First-principles data

LDA run on rocksalt-structured Ga0.75Sc0.25N with substitutional La at a cation fraction of 8.33%, fully relaxed, single Ga32Sc12La4N48 SQS (remark: the same calculation in r2SCAN+rVV10 missed its lab check) finished: energy relative to the wurtzite phase = 389.0 meV per formula unit
r2SCAN+rVV10 run on zinc blende AlN doped with 8.33% B on the cation sites, fully relaxed, single Al44B4N48 SQS (remark: not checked against measurements) finished: energy relative to the wurtzite phase = 39.5 meV per formula unit
LDA run on zinc blende GaN with As on 8.33% of the anion sites, relaxed lattice, Ga48N44As4 simulation cell (remark: not checked against measurements) finished: energy relative to the wurtzite phase = 6.2 meV per formula unit
GGA-PBEsol run on rocksalt-structured Al0.67Sc0.33N with substitutional Y at a cation fraction of 16.7%, fully relaxed, single Al24Sc16Y8N48 SQS (remark: the same calculation in r2SCAN+rVV10 missed its lab check) finished: energy relative to the wurtzite phase = 32.0 meV per formula unit
LDA run on layered hexagonal (held flat) AlN with Y on 25% of the cation sites, stress-free, one quasi-random Al36Y12N48 cell (remark: not checked against measurements) finished: energy relative to the wurtzite phase = 190.7 meV per formula unit
HSE06 on r2SCAN+rVV10 geometries run on NaCl-type AlN with 12.5% Mg and 12.5% Sn substitution on the cation sublattice, fully relaxed, single Al36Mg6Sn6N48 SQS (remark: the same calculation in r2SCAN+rVV10 missed its lab check) finished: energy relative to the wurtzite phase = 295.9 meV per formula unit
GGA-PBEsol run on zinc blende AlN doped with 8.33% In on the cation sites, fully relaxed, single Al44In4N48 SQS (remark: not checked against measurements) finished: energy relative to the wurtzite phase = 36.3 meV per formula unit
GGA-PBEsol run on GaN with dual cation substitution by Ca (16.7%) and Zr (16.7%) in the layered-hexagonal (h-BN-type) phase, layers held planar, fully relaxed, single Ga32Ca8Zr8N48 SQS (remark: not checked against measurements) finished: energy relative to the wurtzite phase = 213.0 meV per formula unit